Task: estimate the MACE-MPA-0 (machine-learned potential) result for AlInO2 [I4mm] (+2% uniaxial strain along [110]).
Answer: energy relative to the unstrained cell 4.161 meV/atom and uniaxial stress, positive in tension 4.213 GPa

Q: What does WC give for orthorhombic Cd1 Pb2 S3 [Immm] ((001) in-plane biaxial strain of +1.6%, no out-of-plane cell relaxation)?
A: The energy relative to the unstrained cell is 5.746 meV/atom and the mean in-plane stress, positive in tension is 2.287 GPa.